According to r²SCAN, yttrium scandium copper silicide (YSc₂Cu₄Si₄) in Immm, #71 has a shear modulus of 88.3 GPa, a Young's modulus of 214 GPa, a Poisson ratio of 0.21, a density of 5.32 g/cm³, a hydrostatic bulk modulus of 123 GPa and a universal anisotropy index of 0.08.
According to HSE06, LaIrO4 in P21/c has a theoretical band gap of 0.0 eV.